According to RPBE, monoclinic MgCuZn₂O₄ (space group Pm) has a net magnetic moment μ of 0.12 μB/atom.

At the PBE level, orthorhombic SrMgNi (space group Pnma) shows a net magnetic moment μ of 0.00 μB/atom.